Calculated properties

Task: estimate the r2SCAN+rVV10 result for the reaction O-SiPh(OMe)2* + H2O + H2O → O-SiPh(OH)(OMe)* + MeOH + H2O (co-reactant's ligand exchange; following O-H* + SiPh(OMe)3 → O-SiPh(OMe)2* + MeOH; the grafted Si is bonded to one O of the surface) on α-cristobalite SiO2(101) with 4.9 single silanols per nm² (1.63 nm² cell).
Answer: length of the new Si-O bond in the product 1.63 Å